Computed values

formula; space group; functional; density of states within about 0.2 eV of the Fermi energy [states/eV per atom]
Ca₆Mg₂N; Fm3̄m, no. 225; WC; 0.882